Simulation summary

the NASICON-type NaZr2(PO4)3 (01-12) surface was studied in r2SCAN, where its surface formation energy equals 0.86 J/m². the Zr3In2N (111) surface in P4_132, No. 213 was studied in r2SCAN, where its surface formation energy equals 1.41 J/m². Within r2SCAN+rVV10, the Cu2CdGeTe2S2 (001) surface in C2, No. 5 is found to have a surface formation energy of 0.53 J/m². Within r2SCAN, the Y4TiN4 (10-14) surface in R-3m, No. 166 is found to have a surface formation energy of 1.24 J/m². The (10-2) surface of BiSb3Se6 in P21/m was studied in r2SCAN+rVV10, where its surface formation energy equals 0.25 J/m². Within r2SCAN+rVV10, the SrPtSi2 (001) surface in Cmcm, No. 63 is found to have a surface formation energy of 1.17 J/m². the CoNi7Si8 (10-1) surface in P-1, No. 2 (no spin) was studied in r2SCAN, where its surface formation energy equals 2.01 J/m². Within r2SCAN, the W3Al2C (211) surface in P4_132, No. 213 is found to have a surface formation energy of 2.33 J/m².